Simulation summary

- Ba4Zn4Sn19 [I-43m], temperature: 300: GGA-PBEsol phonon contribution to the thermal conductivity along c at 300 K (Peierls–Boltzmann equation, GGA-PBEsol) 0.44 W m-1 K-1
- Al2WO6 [P-31m], temperature: 300, grain: 20: GGA-PBEsol phonon contribution to the thermal conductivity along c at 300 K (Peierls–Boltzmann equation, GGA-PBEsol) 25.43 W m-1 K-1